DFT results

PBE run on 2H-Si0.5Ge0.5(10-10) slab, H-passivated thin film, t = 16.9 Å finished: ionization potential (IP) = 4.28 eV
LDA run on CaPb3I8 in P-3m1, sheet, 2 layers finished: ionization potential (IP) = 6.54 eV